{"formula": "ZnN6", "sg": "C2", "case": "P replacing Zn, 12.5% P doping", "xc": "PBEsol+D3(BJ)", "net spin moment of the cell [μB]": 1, "largest spin moment on one atom [μB]": 0.251}
{"formula": "ordered W0.75Mo0.25Se0.75Te1.25", "sg": "P3m1", "case": "Nb replacing W (next to 6 Se), 1-in-9 replacement", "xc": "HSE06 hybrid DFT", "remark": "doubtful", "net spin moment of the cell [μB]": 0.500, "largest spin moment on one atom [μB]": 0.122}
{"formula": "RbAlS2", "sg": "C2", "case": "neutral Rb monovacancy, supercell of 32 atoms", "xc": "HSEsol", "remark": "doubtful", "net spin moment of the cell [μB]": 1}
{"formula": "Ba4O3", "sg": "P-43m", "case": "P replacing O, 1-in-12 replacement", "xc": "BEEF-vdW", "remark": "doubtful", "net spin moment of the cell [μB]": 0.003, "largest spin moment on one atom [μB]": 0.000}
{"formula": "K2LiCrF6", "sg": "Fm-3m", "case": "Zn replacing Cr, 1-in-4 replacement", "xc": "OFR2", "net spin moment of the cell [μB]": 8, "largest spin moment on one atom [μB]": 2.499}
{"formula": "Li2TlAlSe4", "sg": "I-4", "case": "neutral Li monovacancy (site 2 of 2), supercell of 32 atoms", "xc": "r²SCAN+D4", "net spin moment of the cell [μB]": 1, "largest spin moment on one atom [μB]": 0.139}
{"formula": "Ge2N2O", "sg": "Cmc21", "case": "Au replacing Ge, 1-in-12 replacement", "xc": "r²SCAN+rVV10", "net spin moment of the cell [μB]": 1, "largest spin moment on one atom [μB]": 0.272}
{"formula": "8H-silicon carbide", "sg": "P63mc", "case": "Pd replacing Si (site 1 of 4), 12.5% Pd doping", "xc": "WC", "remark": "doubtful", "net spin moment of the cell [μB]": 0.272, "largest spin moment on one atom [μB]": 0.088}
{"formula": "silica", "sg": "R-3", "case": "Ga replacing Si, 16.7% Ga doping", "xc": "r2SCAN meta-GGA", "net spin moment of the cell [μB]": 1, "largest spin moment on one atom [μB]": 0.321}
{"formula": "ordered Mg0.25Zn0.75O", "sg": "Pmc21", "case": "N replacing O (site 1 of 4), 12.5% N doping", "xc": "BEEF-vdW", "net spin moment of the cell [μB]": 1, "largest spin moment on one atom [μB]": 0.510}
{"formula": "indium vanadate-V", "case": "Zr replacing vanadium, 1-in-4 replacement", "xc": "DFT (PBEsol)", "net spin moment of the cell [μB]": 1, "largest spin moment on one atom [μB]": 0.149}
{"formula": "barium zinc pyrophosphate", "sg": "P-1", "case": "Lu replacing Ba, 1-in-4 replacement", "xc": "r2SCAN meta-GGA", "net spin moment of the cell [μB]": 1, "largest spin moment on one atom [μB]": 0.103}
{"formula": "MgCN2", "sg": "P63/mmc", "case": "Au substituting for Mg, 1 in 18", "xc": "optB86b-vdW", "net spin moment of the cell [μB]": 0.998, "largest spin moment on one atom [μB]": 0.384}
{"formula": "rubidium tin trichloride", "sg": "R-3", "case": "Tl replacing Sn, 25% Tl doping", "xc": "DFT (PBEsol)", "net spin moment of the cell [μB]": 1, "largest spin moment on one atom [μB]": 0.280}
{"formula": "BaZrAs2O8", "sg": "P-3", "case": "Ge replacing As, 1-in-6 replacement", "xc": "r2SCAN meta-GGA", "net spin moment of the cell [μB]": 1, "largest spin moment on one atom [μB]": 0.523}
{"formula": "Cd3Hg3S5Te", "sg": "P3m1", "case": "Ga replacing Hg (site 3 of 3), 1-in-9 replacement", "xc": "PBEsol+D3(BJ)", "remark": "doubtful", "net spin moment of the cell [μB]": 0.000, "largest spin moment on one atom [μB]": 0.000}
{"formula": "3R-LaCuO2", "case": "Pt replacing Cu, 1-in-8 replacement", "xc": "HSE12", "net spin moment of the cell [μB]": 1, "largest spin moment on one atom [μB]": 0.704}
{"formula": "TiSnS4", "sg": "P3m1", "case": "neutral Sn monovacancy (site 2 of 2), supercell of 36 atoms", "xc": "Hartree-Fock", "remark": "doubtful: the moment doesn't fit the electron count, so bands are partly filled on this k-mesh", "net spin moment of the cell [μB]": 1.5, "largest spin moment on one atom [μB]": 0.484}
{"formula": "ordered CdS0.625Se0.125Te0.25", "sg": "Pmm2", "case": "Mn replacing Cd (site 1 of 6), 1-in-16 replacement", "xc": "DFT (PBEsol)", "net spin moment of the cell [μB]": 5, "largest spin moment on one atom [μB]": 4.111}
{"formula": "Pb2SnSeTe2", "sg": "P3m1", "case": "neutral antisite Se on the Sn sublattice, supercell of 24 atoms", "xc": "DFT-LDA", "remark": "doubtful: the moment doesn't fit the electron count, so bands are partly filled on this k-mesh", "net spin moment of the cell [μB]": 1.231, "largest spin moment on one atom [μB]": 0.436}
{"formula": "SnSb2Te4", "sg": "R-3m", "case": "Mo replacing Sn, 1-in-4 replacement", "xc": "rVV10", "remark": "doubtful: the moment doesn't fit the electron count, so bands are partly filled on this k-mesh", "net spin moment of the cell [μB]": 2.598, "largest spin moment on one atom [μB]": 2.125}
{"formula": "SnGe5", "sg": "P3m1", "case": "neutral Ge monovacancy (site 3 of 10), supercell of 48 atoms", "xc": "r2SCAN meta-GGA", "remark": "doubtful: a label or description may not fit the structure that was computed", "net spin moment of the cell [μB]": 0.080, "largest spin moment on one atom [μB]": 0.103}
{"formula": "Cd5ZnS5Se", "sg": "Cm", "case": "As replacing S (site 1 of 5), 6.67% As doping", "xc": "r2SCAN meta-GGA", "net spin moment of the cell [μB]": 1, "largest spin moment on one atom [μB]": 0.270}
{"formula": "germanium carbide", "sg": "P2/m", "case": "neutral C monovacancy (site 2 of 2), supercell of 32 atoms", "xc": "PBEsol+D3(BJ)", "remark": "doubtful: the moment doesn't fit the electron count, so bands are partly filled on this k-mesh", "net spin moment of the cell [μB]": 1.051, "largest spin moment on one atom [μB]": 0.482}
{"formula": "MgPb3Se2Te2", "sg": "R3m", "case": "Sb replacing Se (next to 3 Mg and 3 Pb), 1-in-8 replacement", "xc": "r2SCAN meta-GGA", "remark": "doubtful: the moment doesn't fit the electron count, so bands are partly filled on this k-mesh", "net spin moment of the cell [μB]": 0.852, "largest spin moment on one atom [μB]": 0.220}
{"formula": "Tl2PbHfSe4", "sg": "C2/c", "case": "neutral antisite Pb on the Tl sublattice, supercell of 32 atoms", "xc": "DFT (PBEsol)", "remark": "doubtful", "net spin moment of the cell [μB]": 0.304, "largest spin moment on one atom [μB]": 0.047}
{"formula": "HP-clinoenstatite magnesium metasilicate", "case": "B replacing Si, 1-in-8 replacement", "xc": "DFT (PBEsol)", "net spin moment of the cell [μB]": 1, "largest spin moment on one atom [μB]": 0.441}
{"formula": "chalcopyrite silver aluminum sulfide", "case": "Fe replacing Al, 10% Fe doping", "xc": "DFT-LDA", "net spin moment of the cell [μB]": 4.999, "largest spin moment on one atom [μB]": 3.343}
{"formula": "Ca2Mn2O2SSe", "sg": "P1", "case": "Fe replacing Mn (9-fold site), 1-in-8 replacement", "xc": "DFT (PBEsol)", "remark": "doubtful: it relaxed to a cell whose proportions differ from the given one's by over 8%", "net spin moment of the cell [μB]": 1, "largest spin moment on one atom [μB]": 3.510}
{"formula": "titanium dioxide", "sg": "I4/m", "case": "N replacing O (2-fold site), 1-in-24 replacement", "xc": "DFT-LDA", "net spin moment of the cell [μB]": 1, "largest spin moment on one atom [μB]": 0.810}
{"formula": "ordered HfS1.25Se0.75", "sg": "P3m1", "case": "Sc replacing Hf (site 2 of 4), 1-in-12 replacement", "xc": "r²SCAN+rVV10", "remark": "doubtful", "net spin moment of the cell [μB]": 0.190, "largest spin moment on one atom [μB]": 0.031}
{"formula": "RbNiInCl6", "sg": "P312", "case": "neutral interstitial In, supercell of 27 atoms", "xc": "r2SCAN meta-GGA", "net spin moment of the cell [μB]": 5, "largest spin moment on one atom [μB]": 1.433}